First-principles data

| Formula | Symmetry | Method | RPBE activation energy for N$_2$ dissociation from the gas phase [eV] | RPBE activation energy for N$_2$* dissociation [eV] | DFT-RPBE adsorption energy E$_{ad}$ of molecularly adsorbed N$_2$ [eV] | RPBE dissociative adsorption energy of N$_2$ (adjacent fragments) [eV] |
|---|---|---|---|---|---|---|
| hexagonal ZrHf(0001) slab | #187 | RPBE | 0.02 | 0.77 | -2.83 | -4.99 |